DFT results

Formula & Symmetry & System & Method & Remark & Base-10 logarithm of the mass-action constant for pair formation at 100 °C (dilute solution, concentrations per host atom) & Base-10 logarithm of the mass-action constant for pair formation at 400 °C (dilute solution, concentrations per host atom) \\
\hline
hexagonal Ru & P6₃/mmc & interstitial N paired with Cl sitting off-centre in the Ru vacancy, supercell with 96 lattice sites & PBEsol on rescaled r2SCAN geometries & not checked against measurements; may include binding to the vacancy beside Cl; the interaction reaches far, so further shells and periodic images may matter; only an order of magnitude, with no vibrational entropy & 14.5 & 8.3 \\
Mo & Im-3m & Mn-O pair (Mn on Mo's site and interstitial O), 108-site supercell & r2SCAN & not checked against measurements; the functionals find different magnetic states; this functional magnetizes the host in some of these cells, perhaps spuriously; only an order of magnitude, with no vibrational entropy & 12.0 & 6.8 \\
Cu & Fm$\bar{3}$m & pair of substitutional Mg and P atoms on the Cu sublattice, supercell size: 108 sites & PBEsol on rescaled r2SCAN geometries & not checked against measurements; only an order of magnitude, with no vibrational entropy & 1.8 & 1.7 \\
NiSi & Pnma & Ga-O pair (Ga on Si's site and O off-centre on a vacant Ni site), MnP type structure, 96-site supercell & r2SCAN & not checked against measurements; may include binding to the vacancy beside O; only an order of magnitude, with no vibrational entropy & 3.1 & 2.1 \\
Co & Fm$\bar{3}$m & interstitial C paired with interstitial H, supercell size: 108 sites & r2SCAN & not checked against measurements; r2SCAN overstates cobalt's moment; only an order of magnitude, with no vibrational entropy & 2.1 & 1.9 \\
tetragonal CuAl₂ & I4/mcm & Cl-O complex (off-center substitutional Cl at the Al site, interstitial O), θ-phase supercell with 96 lattice sites & r2SCAN & not checked against measurements; the lone Cl has another site of nearly the same energy; may include binding to the vacancy beside Cl; only an order of magnitude, with no vibrational entropy & 4.5 & 2.8 \\